First-principles data

Crystal; Symmetry; System; Functional; Remark; Result
Ge4SSe3; Pm; -; r2SCAN+rVV10; -; "shortest distance from Se to its first shell of neighbours 2.549 Å; longest distance from Se to its first shell of neighbours 2.569 Å"
monoclinic Ag3Ga2LaO6; C2/m; uniaxial strain ∥ [100]: +2%; PBEsol; -; "hole mass (harmonic mean over directions) 1.414 m_e; energy relative to the unstrained cell 2.356 meV/atom; uniaxial stress, positive in tension 2.736 GPa"
MnScSb2; P-3m1; -; PET-OMat-S (machine-learned potential); -; "shear modulus (Hill average) 38.12 GPa; Young's modulus (Hill average) 94.51 GPa; elastic constant C11 96.91 GPa; elastic constant C12 36.34 GPa; elastic constant C13 47.99 GPa; elastic constant C33 85.94 GPa"
triclinic C4H6N4O3Se2; P-1; (100) in-plane biaxial strain of -1.6%; HSE06+D3(BJ); -; theoretical band gap 4.3 eV
orthorhombic Cu2Ni; Cmcm; -; EAM (force field); -; "shear modulus (Hill average) 58.01 GPa; Young's modulus (Hill average) 151.9 GPa; Poisson's ratio (Hill average) 0.309; longitudinal speed of sound in a polycrystal 4.894 km/s; transverse speed of sound in a polycrystal 2.570 km/s; elastic Debye temperature 376.8 K"
trigonal ordered La3MnIn0.5Ga0.5S7; P3; ferromagnetic order; PBEsol; -; net magnetic moment 0.4 μB per atom
tetragonal AuCoCu2In8; I4/mmm; -; HSE06; -; formation energy 0.0 eV per atom
cubic H4Si; I-43m; (111) plane strained biaxially by -2.4%, remaining dimensions unchanged; HSE06+D3; -; "mean distance to the nearest neighbour 1.480 Å; shortest distance from H to its first shell of neighbours 1.480 Å; longest distance from H to its first shell of neighbours 1.480 Å"
tetragonal Al2Cu3Mn; P4/mmm; -; PBEsol; not the ground state; "density of states within about 0.2 eV of the Fermi level 0.400 states/eV per atom; spin polarisation near the Fermi level -29.75 %; largest spin moment on one atom 3.462 μB; orbital moment of the most magnetic element 0.004 μB"
NpSO5; -; sheet, +1.2% biaxial strain in its plane; HISS; -; electron affinity 4.9 eV
monoclinic Mg5Se6Sr; C2/m; -; HSE06; -; theoretical band gap 3.1 eV
A-type Ce2O3; -; (11-20) in-plane biaxial strain of -4.5%; rVV10+SOC; -; "density of states within about 0.2 eV of the Fermi level 1.587 states/eV per atom; largest spin moment on one atom 0.863 μB; largest orbital moment on one atom, in size 0.525 μB"
tetragonal ordered Hf0.5Ti0.5PdGe2; P4mm; -; MACE-MPA-0 (machine-learned potential); -; "shear modulus (Hill average) 58.28 GPa; Young's modulus (Hill average) 151.4 GPa; elastic constant C11 187.4 GPa; elastic constant C12 117.8 GPa; elastic constant C13 91.86 GPa; elastic constant C33 160.4 GPa"
Au5In2; Cccm; -; r2SCAN-L; -; density of states within about 0.4 eV of the Fermi level 0.314 states/eV per atom
triclinic C20H20F6O4PS12; P-1; uniaxial strain ∥ [010]: +1.5%; optB86b-vdW; -; density of states within about 0.4 eV of the Fermi level 0.069 states/eV per atom
orthorhombic As6Ba3Ir3NiRu2; F222; (100) in-plane biaxial strain of -1.2%; HSE06; -; "density of states within about 0.4 eV of the Fermi level 0.423 states/eV per atom; energy relative to the unstrained cell 3.386 meV/atom; mean in-plane stress, positive in tension -2.214 GPa"